Simulation summary

| formula | case | theory | remark | base-10 logarithm of the reaction probability per incident gas molecule at 300 °C, if not blocked by the layer |
|---|---|---|---|---|
| HCOOH* dissociation to CHOH* and O* on the Ru(10-15) surface at a Cp precoverage of 1.8 nm⁻² | A = 1.69 nm² | harmonic transition-state theory on rev-vdW-DF2 | this method missed its lab check on clean surfaces' barriers; any barrier to entering the layer is left out | -0.6 |